Computed values

Q: What does rVV10 give for WMo2Se2Te4 in No. 156 ((0001)-plane biaxial strain: +2%, cell clamped out of plane)?
A: The calculated direct gap Eg,dir is 0.390 eV.